Computed values

[r2SCAN+rVV10] trigonal CrMn2Te6 [P-31m]: electrons per atom (filled shells, Mn 3d) = 5.5, band centre from the Fermi level (filled shells, Mn 3d) = -3.47 eV, electrons per atom (filled shells, Cr 3d) = 4.9, band centre from the Fermi level (filled shells, Cr 3d) = -2.13 eV, electrons per atom (filled shells, Te 5s) = 1.9, band centre from the Fermi level (filled shells, Te 5s) = -11.26 eV
[r2SCAN+U] rhombohedral BiNi4O8 [R-3]: elastic constant (C11) = 241 GPa, elastic constant (C12) = 88.2 GPa, elastic constant (C13) = 66.7 GPa, elastic constant (C33) = 196 GPa, elastic constant (C44) = 63.7 GPa, elastic constant (C14) = -0.3 GPa